DFT results

interstitial Ag near the a-Al2O3/a-InGaZn4O7 interface, interface 1, 0.1 Å into a-InGaZn4O7, charge +3: bonded to 4 O, charge +1: bonded to 4 O + 1 Zn
functional: HSE
remark: one site in one model; shallow levels aren't counted; includes a wider rearrangement of the stack; the defect moves or rebonds away from this site; its depth differs with its charge
stable charge with the Fermi level at the VBM of amorphous InGaZn4O7: 3 e
stable charge with the Fermi level at the CBM of amorphous InGaZn4O7: 1 e